Calculated properties

* amorphous In-Zn-O with In:Zn = 1:5, Zn atom (bonded to 4 O; 3.82 Å from the defect) at interstitial H (charge -1; as a hydroxyl; nearest metals Zn at 2.2 Å, Zn at 2.3 Å, Zn at 2.4 Å, Zn at 2.4 Å and Zn at 2.5 Å): r²SCAN (remark: not checked against measurements; a learned potential made the glass; metals trap two of the electrons, and in HSE06 such forms are almost never as stable as charge +1; includes a lasting rearrangement of the glass; without the cell's charged background, about 0.2 eV higher per unit of positive charge; with the core hole its sign may differ) initial-state Zn 1s core-level binding energy shift relative to the Zn average in the defect-free film -0.06 eV, ΔE_B(Zn 1s, initial state) with respect to the same site in the defect-free cell -0.18 eV
* F-covered GaN(0001) having three F atoms for each four uppermost Ga, at an adsorbed HF coverage of 3.8 nm⁻², 1.05 nm² cell: HSE06//r2SCAN+rVV10 (remark: a rebuilt layer, which a real surface needn't reach; the polar slab has an unscreened field) E_v of the slab's upper half relative to E_vac -8.25 eV, LUMO level of the upper half of the slab relative to vacuum -4.13 eV
* Ni(tmeda)Cl2(ads) + Al(CH3)2Cl(ads) → Ni(tmeda)Cl(ads) + Al(CH3)2Cl2(ads) on NiAl(100) with Al termination, tmeda: tetramethylethylenediamine: RPBE//rev-vdW-DF2 (remark: the barrier may be far too high, as the path may not begin at the reactant's lowest pose) barrier height from the separately adsorbed reactants 1.30 eV
* an antiparallel bilayer of GaSe-type InS in AbbA CbbC stacking, sites lettered from the bottom, anions in capitals: r2SCAN+rVV10 (remark: not checked against measurements) calculated band gap E_g 1.84 eV